Calculated properties

formula & case & functional & calculated initial thin-slab band gap including surface states [eV] & vacuum-aligned HOMO level of the starting slab [eV] & vacuum-referenced lowest unoccupied eigenvalue of the slab prior to the step [eV] & calculated band gap of the thin slab at the transition state, including surface states [eV] \\
\hline
(101) surface of α-cristobalite SiO₂ with 4.9 fluorine atoms per square nanometer & etch step (*O)3SiF + ClF3(g) → (*O)2SiF2 + *OClF2 (ClF3 breaking the Si-O back bond), 1.63 nm² slab model & HSE06-D3(BJ)//r2SCAN+rVV10 & 8.23 & -10.3 & -2.07 & 4.40 \\